Computed values

1. amorphous indium-gallium oxide (1:2 In:Ga), O atom (bonded to 1 In and 2 Ga; 2.42 Å from the defect) at interstitial H (charge -1; as H on metal; nearest metals Ga at 1.6 Å, In at 2.5 Å, Ga at 2.7 Å, Ga at 2.8 Å and In at 3.5 Å): r2SCAN meta-GGA (remark: not checked against measurements; a learned potential made the glass; usually not the lowest form at this charge; includes a lasting rearrangement of the glass; without the cell's charged background, about 0.2 eV higher per unit of positive charge; with the core hole its sign may differ) initial-state O 1s core-level shift (CLS) from the mean O binding energy in the defect-free film -0.08 eV, initial-state O 1s core-level shift (CLS) from the same atom's binding energy in the pristine structure -0.24 eV
2. amorphous gallium-zinc oxide (1:1 Ga:Zn), O atom (bonded to 2 Ga and 1 Zn; 3.67 Å from the defect) at an O vacancy (charge +2; the missing O was bonded to 2 Ga and 1 Zn; nearest metals Zn at 2.0 Å, Ga at 2.2 Å, Ga at 2.9 Å, Zn at 3.3 Å and Ga at 3.5 Å): r2SCAN meta-GGA (remark: not checked against measurements; a learned potential made the glass; without the cell's charged background, about 0.2 eV higher per unit of positive charge; with the core hole its sign may differ) initial-state O 1s core-level shift (CLS) from the mean O binding energy in the defect-free film -0.62 eV, initial-state O 1s core-level shift (CLS) from the same atom's binding energy in the pristine structure -0.15 eV